rev-vdW-DF2//r2SCAN+rVV10 run on H-covered Au(100) at a coverage of 23.8 H atoms/nm², starting from the clean surface, reaction 1/2 H2(g) → H(surface), 1.34 nm² supercell (remark: r2SCAN+rVV10 missed its lab check; a rebuilt layer, which a real surface needn't reach) finished: cumulative average reaction energy up to this coverage, starting from zero = 0.30 eV, mean reaction energy between 17.8 nm⁻² and this coverage = 0.50 eV
rev-vdW-DF2//r2SCAN+rVV10 run on HF/m-WO3(001) at a coverage of 0.9 HF per nm², starting from the clean surface, reaction HF(g) → HF(surface, split or whole), 1.08 nm² supercell (remark: not checked against measurements) finished: cumulative average reaction energy up to this coverage, starting from zero = -0.71 eV
RPBE//r2SCAN+rVV10 run on bixbyite-structure Y2O3(111) slab, originally clean, partially S-exchanged (1.5 O per nm² replaced), reaction O(surface) + 1/2 S2(g) → S(surface) + 1/2 O2(g), 1.94 nm² supercell (remark: not checked against measurements) finished: cumulative average reaction energy up to this coverage, starting from zero = 1.52 eV
r2SCAN+rVV10 run on CoSi2(111) with an Si-Co-Si surface trilayer, originally bare, with an adsorbed S density of 3.6 atoms nm⁻², reaction H2S(g) → S(surface) + H2(g), 1.10 nm² supercell (remark: not checked against measurements; a rebuilt layer, which a real surface needn't reach) finished: cumulative average reaction energy up to this coverage, starting from zero = -1.29 eV
r2SCAN+rVV10 run on initially bare Mo(100), after adsorbing 7.6 Br per nm², reaction Br(g) → Br(surface), 0.79 nm² cell (remark: this method missed its lab check; r2SCAN+rVV10's magnetism here may be an artefact) finished: cumulative average reaction energy up to this coverage, starting from zero = -4.20 eV
RPBE//r2SCAN+rVV10 run on InP(110) surface carrying 12.2 adsorbed oxygen atoms per nm², with no adsorbates beforehand, reaction 1/2 O2(g) → O(surface), 1.47 nm² supercell (remark: r2SCAN+rVV10 missed its lab check on metals; a rebuilt layer, which a real surface needn't reach) finished: cumulative average reaction energy up to this coverage, starting from zero = -2.60 eV, mean reaction energy between 8.2 nm⁻² and this coverage = -2.52 eV
rev-vdW-DF2//r2SCAN+rVV10 run on initially bare GaN(10-10), after replacing 4.1 N per nm² by 3 Br each, reaction N(surface) + 3/2 Br2(g) → 3 Br(surface) + 1/2 N2(g), 0.99 nm² supercell (remark: not checked against measurements; a rebuilt layer, which a real surface needn't reach) finished: cumulative average reaction energy up to this coverage, starting from zero = -3.78 eV
HSE06//r2SCAN+rVV10 run on initially bare Si(111), with adatoms and rest atoms (2×2), after adsorbing 3.9 HBr per nm², reaction HBr(g) → HBr(surface, split or whole), 1.53 nm² cell (remark: r2SCAN+rVV10 missed its lab check on metals; a rebuilt layer, which a real surface needn't reach) finished: cumulative average reaction energy up to this coverage, starting from zero = -2.64 eV, mean reaction energy between 2.0 nm⁻² and this coverage = -2.32 eV
r2SCAN+rVV10 run on initially bare rutile GeO2(110), after replacing 8.4 O per nm² by 2 F each, reaction O(surface) + F2(g) → 2 F(surface) + 1/2 O2(g), 1.07 nm² cell (remark: not checked against measurements; sensitive to the slab's thickness) finished: cumulative average reaction energy up to this coverage, starting from zero = -4.20 eV
r2SCAN+rVV10 run on F-covered W(100) at a coverage of 20.0 F atoms/nm², starting from the clean surface, reaction HF(g) → F(surface) + 1/2 H2(g), 0.80 nm² supercell (remark: this method missed its lab check; a rebuilt layer, which a real surface needn't reach; r2SCAN+rVV10's magnetism here may be an artefact) finished: cumulative average reaction energy up to this coverage, starting from zero = -1.29 eV
RPBE//r2SCAN+rVV10 run on initially bare Cu2O(111), after replacing 2.4 O per nm² by 2 Cl each, reaction O(surface) + Cl2(g) → 2 Cl(surface) + 1/2 O2(g), 1.24 nm² supercell (remark: not checked against measurements; a rebuilt layer, which a real surface needn't reach) finished: cumulative average reaction energy up to this coverage, starting from zero = -1.56 eV
(RPA+rSE)@PBEsol//r2SCAN+rVV10 run on initially bare tetragonal SrTiO3(001), SrO-ended, after replacing 2.5 O per nm² by S, reaction O(surface) + H2S(g) → S(surface) + H2O(g), 1.21 nm² supercell (remark: not checked against measurements; rSE may overbind here) finished: cumulative average reaction energy up to this coverage, starting from zero = -0.85 eV
r2SCAN+rVV10 run on initially bare Nb(110), after adsorbing 1.1 I per nm², reaction I(g) → I(surface), 0.92 nm² cell (remark: this method missed its lab check) finished: cumulative average reaction energy up to this coverage, starting from zero = -4.30 eV
RPBE//r2SCAN+rVV10 run on H-covered Ru(10-10) at a coverage of 6.5 H atoms/nm², starting from the clean surface, reaction 1/2 H2(g) → H(surface), 0.92 nm² supercell (remark: r2SCAN+rVV10 missed its lab check; its electronic state is in doubt; r2SCAN+rVV10's magnetism here may be an artefact) finished: cumulative average reaction energy up to this coverage, starting from zero = -0.44 eV, mean reaction energy between 4.4 nm⁻² and this coverage = -0.46 eV
RPBE//r2SCAN+rVV10 run on GaAs(110) surface carrying 26.6 adsorbed oxygen atoms per nm², with no adsorbates beforehand, reaction 1/2 O2(g) → O(surface), 1.35 nm² supercell (remark: r2SCAN+rVV10 missed its lab check on metals; a rebuilt layer, which a real surface needn't reach) finished: cumulative average reaction energy up to this coverage, starting from zero = -1.96 eV, mean reaction energy between 17.7 nm⁻² and this coverage = -1.92 eV
rev-vdW-DF2//r2SCAN+rVV10 run on initially bare MgO(100), after replacing 5.7 O per nm² by S, reaction O(surface) + H2S(g) → S(surface) + H2O(g), 1.41 nm² cell (remark: not checked against measurements; a rebuilt layer, which a real surface needn't reach) finished: cumulative average reaction energy up to this coverage, starting from zero = 0.75 eV, mean reaction energy between 2.8 nm⁻² and this coverage = 1.06 eV
rev-vdW-DF2//r2SCAN+rVV10 run on F-covered Rh(111) at a coverage of 5.4 F atoms/nm², starting from the clean surface, reaction F(g) → F(surface), 0.75 nm² supercell (remark: r2SCAN+rVV10 missed its lab check; r2SCAN+rVV10's magnetism here may be an artefact) finished: cumulative average reaction energy up to this coverage, starting from zero = -3.71 eV
r2SCAN+rVV10 run on bare m-ZrO2(001) + 11.2 HF(ads)/nm² in a rearranged geometry, reaction HF(g) → HF(surface, split or whole), 1.07 nm² supercell (remark: not checked against measurements; a rebuilt layer, which a real surface needn't reach) finished: cumulative average reaction energy up to this coverage, starting from zero = -1.79 eV, mean reaction energy between 8.4 nm⁻² and this coverage = -1.39 eV
HSE06//r2SCAN+rVV10 run on In0.5Ga0.5As(110) surface carrying 1.4 adsorbed chlorine atoms per nm², with no adsorbates beforehand, reaction 1/2 Cl2(g) → Cl(surface), 1.46 nm² supercell (remark: r2SCAN+rVV10 missed its lab check on metals; a rebuilt layer, which a real surface needn't reach; the alloy is an ordered stand-in) finished: cumulative average reaction energy up to this coverage, starting from zero = -1.54 eV
r2SCAN+rVV10 run on HCl/m-HfO2(-111) at a coverage of 6.9 HCl per nm², starting from the clean surface, reaction HCl(g) → HCl(surface, split or whole), 1.31 nm² supercell (remark: not checked against measurements; a rebuilt layer, which a real surface needn't reach) finished: mean reaction energy between 5.3 nm⁻² and this coverage = -0.77 eV
RPBE//r2SCAN+rVV10 run on diamond(100)-(2×1), with one H on each dimer atom, after adsorbing 7.9 O per nm², reaction 1/2 O2(g) → O(surface), 1.01 nm² supercell (remark: r2SCAN+rVV10 missed its lab check on metals) finished: cumulative average reaction energy up to this coverage, starting from zero = -1.41 eV, mean reaction energy between 2.0 nm⁻² and this coverage = -1.47 eV
RPBE//r2SCAN+rVV10 run on β-Si3N4(0001) (6.0 OH/nm², 6.0 NH/nm²) after Br substitution of 0.7 OH/nm², reaction OH(surface) + 1/2 Br2(g) → Br(surface) + 1/2 O2(g) + 1/2 H2(g), 1.50 nm² supercell (remark: not checked against measurements; the starting surface has a lower form) finished: cumulative average reaction energy up to this coverage, starting from zero = 2.27 eV
r2SCAN+rVV10 run on I-covered Al(100) at a coverage of 0.8 I atoms/nm², starting from the clean surface, reaction I(g) → I(surface), 1.27 nm² supercell (remark: this method missed its lab check) finished: cumulative average reaction energy up to this coverage, starting from zero = -2.47 eV
RPBE//r2SCAN+rVV10 run on Cl-covered Pd(111) at a coverage of 3.8 Cl atoms/nm², starting from the clean surface, reaction 1/2 Cl2(g) → Cl(surface), 0.79 nm² supercell (remark: r2SCAN+rVV10 missed its lab check; its electronic state is in doubt; r2SCAN+rVV10's magnetism here may be an artefact) finished: cumulative average reaction energy up to this coverage, starting from zero = -1.28 eV, mean reaction energy between 1.3 nm⁻² and this coverage = -1.26 eV
r2SCAN+rVV10 run on I/Ge(100), coverage 3.1 I nm⁻², adsorbed on the clean p(2×2) buckled-dimer reconstruction, reaction I(g) → I(surface), 1.28 nm² supercell (remark: this method missed its lab check on metals) finished: cumulative average reaction energy up to this coverage, starting from zero = -2.73 eV
r2SCAN+rVV10 run on initially bare rutile SnO2(110), after replacing 1.6 O per nm² by S, reaction O(surface) + 1/2 S2(g) → S(surface) + 1/2 O2(g), 1.29 nm² supercell (remark: not checked against measurements; sensitive to the slab's thickness) finished: cumulative average reaction energy up to this coverage, starting from zero = 1.00 eV
rev-vdW-DF2//r2SCAN+rVV10 run on S-covered Ag(111) at a coverage of 4.6 S atoms/nm², starting from the clean surface, reaction S(g) → S(surface), 0.86 nm² supercell (remark: r2SCAN+rVV10 missed its lab check; a rebuilt layer, which a real surface needn't reach) finished: cumulative average reaction energy up to this coverage, starting from zero = -3.66 eV
HSE06//r2SCAN+rVV10 run on initially bare rutile TiO2(110), after replacing 0.9 O per nm² by S, reaction O(surface) + 1/2 S2(g) → S(surface) + 1/2 O2(g), 1.15 nm² supercell (remark: not checked against measurements; sensitive to the slab's thickness) finished: cumulative average reaction energy up to this coverage, starting from zero = 2.37 eV
RPBE//r2SCAN+rVV10 run on initially bare ZrN(100), after replacing 9.5 N per nm² by 2 O each, reaction N(surface) + O2(g) → 2 O(surface) + 1/2 N2(g), 0.84 nm² supercell (remark: not checked against measurements; a rebuilt layer, which a real surface needn't reach; the slab may be too thin) finished: cumulative average reaction energy up to this coverage, starting from zero = -6.46 eV
HSE06//r2SCAN+rVV10 run on reconstructed SiO2 (α-cristobalite) (101) with NH2, after adsorbing 1.2 HCl per nm², reaction HCl(g) → HCl(surface, split or whole), 1.63 nm² supercell (remark: not checked against measurements; the surface is metastable, as it has a lower form) finished: cumulative average reaction energy up to this coverage, starting from zero = -0.72 eV, mean reaction energy between 0.6 nm⁻² and this coverage = -0.89 eV
rev-vdW-DF2//r2SCAN+rVV10 run on O-covered Ir(100) at a coverage of 6.8 O atoms/nm², starting from the clean surface, reaction H2O(g) → O(surface) + H2(g), 1.18 nm² supercell (remark: r2SCAN+rVV10 missed its lab check) finished: cumulative average reaction energy up to this coverage, starting from zero = 0.30 eV
RPA@PBEsol//r2SCAN+rVV10 run on initially bare bixbyite In2O3(111), after adsorbing 6.8 HCl per nm², reaction HCl(g) → HCl(surface, split or whole), 1.78 nm² cell (remark: not checked against measurements; a rebuilt layer, which a real surface needn't reach) finished: cumulative average reaction energy up to this coverage, starting from zero = -1.40 eV